DFT results

crystal; space group; system; method; calculated band gap [eV]
Ga4Sb3PS4; Cm; -; r2SCAN; 0.69
S8O; Pca21; at 8 GPa; rev-vdW-DF2; 1.45
Pu3Ga; P4mm; -; PBEsol+SOC; 0.00
Al₂Ga₃P₂Sb₃; #119; shear strain of +1.5% between the [110] and [001] directions; B1WC; 0.99
Sc₂C (discandium carbide); #164; -; HISS; 0.00
MnTa₂Se₄; #12; ↑↑ spin arrangement; LDA (VWN); 0.00
MgCd3Hf4N8; C2; on the lattice of MgZn3Hf4N8; WC; 2.04
CrTiSb; #62; -; LDA; 0.00